Within HSE06, a selenium dopant on a phosphorus site (SeP) (site 3 of 3) in La2Ni4GeP3 (Cmm2, no. 35) (1 out of 9) is found to have a density of states N(E) averaged over approximately EF ± 0.4 eV of 0.313 states/eV per atom.
Within r2SCAN, V12Zn3HgN2 (I4mm, no. 107) is found to have a density of states N(E) averaged over approximately EF ± 0.4 eV of 0.784 states/eV per atom and a V6Zn2N–V6Hg2N mixing energy (P4/mmm endmembers as reference) of -4.566 meV per atom.
A neutral interstitial boron atom (B_i) in ScCu2Zn10 (P-1, no. 2) (26-atom supercell) was studied in HSE03, where its density of states N(E) averaged over approximately EF ± 0.4 eV equals 0.213 states/eV per atom.
A phosphorus dopant on an arsenic site (PAs) (next to 6 Cr and 3 Pd) in CrPdAs (P-62m, no. 189) (with 11.1% phosphorus) was studied in OFR2, where its density of states N(E) averaged over approximately EF ± 0.4 eV equals 0.361 states/eV per atom, its spin polarization near EF equals 8.38 %, its M_tot per cell equals 27.32 μB and its largest local magnetic moment (spin contribution) equals 3.051 μB.
CoCrAs2 (Pmn21, no. 31) was studied in r2SCAN+rVV10, where its density of states N(E) averaged over approximately EF ± 0.4 eV equals 0.425 states/eV per atom, its spin polarization near EF equals 29.03 % and its largest local magnetic moment (spin contribution) equals 2.711 μB.
Within MS-B86bl, a neutral P vacancy in HfRh6SiP3 (P-6) (33-atom cell) is found to have a density of states N(E) averaged over approximately EF ± 0.4 eV of 0.484 states/eV per atom.
A neutral titanium vacancy (VTi) in Ti4P3 (I-43d, no. 220) (28-atom supercell) was studied in HSE06, where its density of states N(E) averaged over approximately EF ± 0.4 eV equals 0.438 states/eV per atom.
Within BEEF-vdW, a selenium dopant on an indium site (SeIn) in InBi (P4/nmm, no. 129) (1 out of 16) is found to have a density of states N(E) averaged over approximately EF ± 0.4 eV of 0.409 states/eV per atom.
A lanthanum dopant on a scandium site (LaSc) in Sc4Ir7Ge6 (Im-3m, no. 229) (1 out of 8) was studied in r2SCAN, where its density of states N(E) averaged over approximately EF ± 0.4 eV equals 0.370 states/eV per atom.
Sb substituting for Si (site 2 of 5) in W3Mo2Si10 (I4/mmm) (5% Sb) was studied in HSE06, where its density of states N(E) averaged over approximately EF ± 0.4 eV equals 0.119 states/eV per atom.
Within HSE12, a neutral hafnium vacancy (VHf) in HfTiMoNi (P4mm, no. 99) (32-atom supercell) is found to have a density of states N(E) averaged over approximately EF ± 0.4 eV of 0.532 states/eV per atom.
Within r2SCAN, a neutral native yttrium interstitial (Y_i) in rock-salt YSe (32-atom supercell) is found to have a density of states N(E) averaged over approximately EF ± 0.4 eV of 0.477 states/eV per atom.
Within r2SCAN+SOC, Ga6N2As3Sb (Pmm2, no. 25) is found to have a density of states N(E) averaged over approximately EF ± 0.4 eV of 0.067 states/eV per atom.
Within PBEsol, a gallium dopant on a zinc site (GaZn) in Sc2RuZn4 (P4/nmm, no. 129) (1 out of 16) is found to have a density of states N(E) averaged over approximately EF ± 0.4 eV of 0.327 states/eV per atom.
Within r2SCAN, a neutral cobalt vacancy (VCo) (next to 11 Co and 1 Ni) in Co4PtNi (Pmm2, no. 25) (36-atom supercell) is found to have a density of states N(E) averaged over approximately EF ± 0.4 eV of 0.896 states/eV per atom, a spin polarization near EF of -67.11 %, a M_tot per cell of 49 μB and a largest local magnetic moment (spin contribution) of 2.011 μB.
Within r2SCAN+D3(BJ)-ATM, a zirconium dopant on a titanium site (ZrTi) in 1T-TiTe2 (1 out of 9) is found to have a density of states N(E) averaged over approximately EF ± 0.4 eV of 0.445 states/eV per atom.